Calculated properties

We ran r²SCAN shifted to the HSE06 gap + spin-orbit coupling on W3MoSe4S4 (space group P-6m2) and found that its refractive index at long wavelengths is 3.45, its electronic permittivity is 11.9, its refractive index at 589 nm is 4.25, its birefringence at long wavelengths is 0.733, its birefringence at 589 nm is 1.479 and its onset of direct absorption at 1 per μm is 1.74 eV. When PrSiP3 (space group Pna21) is calculated with HSE06 hybrid DFT (remark: 4f levels left out), the calculated band gap is 0.86 eV. When Ru3MnHf4 (space group Pmmm, No. 47) is calculated with r2SCAN meta-GGA, the elastic constant (C11) is 395 GPa, the elastic constant (C12) is 106 GPa, the elastic constant (C13) is 104 GPa, the elastic constant (C22) is 321 GPa, the elastic constant (C23) is 161 GPa and the elastic constant (C33) is 327 GPa. When BaBe2P2O8 (space group P-3m1, No. 164) is calculated with r2SCAN meta-GGA, the electron mass (in the ab plane) is 0.73 m_e and the electron mass (along c) is 0.62 m_e.